When Al on the Mg site (site 3 of 3) in monoclinic Mg₃Cd₃S₅Se (space group Pm) (1 in 6) is calculated with DFT (PBEsol), the substitution energy E_sub is 1.9 eV.

When Pt on the Rh site in Heusler Rh₂CuSn (space group Fm-3m) (1 in 16) is calculated with HSE06 hybrid DFT, the substitution energy E_sub is -0.1 eV.

When S on the Se site (site 4 of 4) in triclinic Mo₂RuSe₄ (space group P-1) (1 in 16) is calculated with r2SCAN+D3(BJ), the substitution energy E_sub is -0.4 eV.

We ran HSE06 hybrid DFT on S substituting for Cl in ZnN4H8Cl2 (space group C2/m) (1 in 6) and found that its substitution energy E_sub is 3.0 eV.

When Ni on the Pt site in tetragonal RuPt (space group P4/nmm) (1 in 16) is calculated with r2SCAN meta-GGA, the substitution energy E_sub is 0.3 eV.

We ran DFT-LDA on Ge on the Si site (next to 5 Ni and 4 Pt) in tetragonal PtNi₃Si₂ (space group P4mm) (1 in 8) (remark: doubtful: it includes the strain energy of another functional's geometry) and found that its substitution energy E_sub is 0.9 eV.

When Lu on the Sc site in tetragonal Sc₂HfIn (space group P4/mmm) (1 in 16) is calculated with GAM (remark: doubtful: it includes the strain energy of another functional's geometry), the substitution energy E_sub is 0.3 eV.

When Cu on the Zn site (site 1 of 3) in triclinic CdZnTe₂ (space group P1) (1 in 6) is calculated with TM (remark: doubtful: it includes the strain energy of another functional's geometry), the substitution energy E_sub is 1.2 eV.

When Zn substituting for Co in Co2B (space group I4/mcm) (1 in 16) is calculated with r2SCAN meta-GGA (remark: doubtful), the substitution energy E_sub is 0.8 eV.

We ran r2SCAN meta-GGA on Al on the Si site in monoclinic Ag₂In₂SiS₆ (space group Cc) (1 in 4) and found that its substitution energy E_sub is 0.2 eV.

When Ag substituting for Pt in ThPt4Ge12 (space group Im-3) (1 in 8) is calculated with DFT (PBEsol), the substitution energy E_sub is 1.9 eV.

We ran HSE06 hybrid DFT on Ga on the B site in tetragonal Sc₂Rh₅ZnB₂ (space group P4/mbm) (1 in 8) and found that its substitution energy E_sub is 1.2 eV.

When Al on the Zn site in hexagonal Mg₂ZnBN₃ (space group P6₃/mmc) (1 in 6) is calculated with optB88-vdW (remark: doubtful: it includes the strain energy of another functional's geometry), the substitution energy E_sub is -0.5 eV.

We ran HSE06 hybrid DFT on Ge substituting for Sn (site 3 of 6) in AuCuSn2 (space group P1) (1 in 12) and found that its substitution energy E_sub is 0.5 eV.

When Pb substituting for Al in Ta2AlC MAX phase (space group P63/mmc) (1 in 8) is calculated with DFT (PBEsol), the substitution energy E_sub is 1.6 eV.

We ran TM on Si on the Al site (next to 6 Al, 6 Cu and 2 Ni) in orthorhombic Ir₂NiCu₂Al₅ (space group Amm2) (1 in 20) (remark: doubtful: it includes the strain energy of another functional's geometry) and found that its substitution energy E_sub is 0.7 eV.

We ran r2SCAN+SOC on Si on the Ga site (site 3 of 3) in orthorhombic Y₄ZnGa₃ (space group Pmm2) (1 in 12) (remark: doubtful: it includes the strain energy of another functional's geometry) and found that its substitution energy E_sub is -0.4 eV.

When Pt substituting for Au (6-fold site) in Au7ZnIn2Sb2 (space group Fmmm) (1 in 14) is calculated with r2SCAN+rVV10, the substitution energy E_sub is -0.7 eV.

We ran mBEEF on P substituting for As (site 5 of 6) in Ga2AlB3As6 (space group P1) (1 in 24) (remark: doubtful: it includes the strain energy of another functional's geometry) and found that its substitution energy E_sub is -0.3 eV.

When Sc on the Ti site (site 1 of 2) in trigonal NbTi₂Si₃C₆ (space group P3m1) (1 in 6) is calculated with r2SCAN meta-GGA, the substitution energy E_sub is 0.3 eV.

When Hg on the In site (site 4 of 5) in monoclinic In₇GaP₆Sb₂ (space group Cm) (1 in 14) is calculated with vdW-DF3-opt2 (remark: doubtful: it includes the strain energy of another functional's geometry), the substitution energy E_sub is 1.1 eV.

When Pb substituting for Ga (11-fold site) in Mg7Ga4 (space group P-6m2) (1 in 12) is calculated with DFT-LDA (remark: doubtful: it includes the strain energy of another functional's geometry), the substitution energy E_sub is 0.5 eV.

When Ge substituting for As in thortveitite-type Ca2As2O7 (space group C2/m) (1 in 6) is calculated with PET-OMat-S (machine-learned potential), the substitution energy E_sub is 0.7 eV.

We ran r2SCAN meta-GGA on Hg substituting for Zn (site 2 of 2) in beta-ZnP2 (space group P21/c) (1 in 16) and found that its substitution energy E_sub is 1.0 eV.

When Ga on the Zn site in monoclinic Cu₂ZnAl₂ (space group P2/c) (1 in 6) is calculated with PET-OMat-S (machine-learned potential), the substitution energy E_sub is 0.0 eV.

When Nb on the W site (site 3 of 3) in orthorhombic W₃MoS₂Te₆ (space group Pmm2) (1 in 6) is calculated with HSE06 hybrid DFT (remark: doubtful: it includes the strain energy of another functional's geometry), the substitution energy E_sub is -1.1 eV.

We ran SevenNet-l3i5 (machine-learned potential) on Cu on the Au site in tetragonal Au₂In₃Sb (space group P-4m2) (1 in 8) and found that its substitution energy E_sub is 0.5 eV.

We ran HSE06 hybrid DFT on Zn on the Ge site in tetragonal BaMgAgGe₂ (space group I-4m2) (1 in 18) and found that its substitution energy E_sub is 0.6 eV.

We ran DFT (PBEsol) on Al on the B site (site 3 of 3) in orthorhombic BeB₂C₂ (space group Pmmn) (1 in 16) (remark: doubtful: the cell isn't fully relaxed) and found that its substitution energy E_sub is 3.8 eV.

When Mn on the Ti site in NiAs-type titanium(II) selenide (space group P6₃/mmc) (1 in 18) is calculated with DFT-LDA (remark: doubtful: it includes the strain energy of another functional's geometry), the substitution energy E_sub is 4.7 eV.

We ran HSE06 hybrid DFT on B on the Ga site (next to 4 As) in rhombohedral Ga₂Al₄As₅Sb (space group R3) (1 in 8) (remark: doubtful: it includes the strain energy of another functional's geometry) and found that its substitution energy E_sub is 2.0 eV.

We ran DFT (PBEsol) on Ni on the Ru site in modified-fluorite ruthenium oxide (1 in 16) and found that its substitution energy E_sub is 1.0 eV.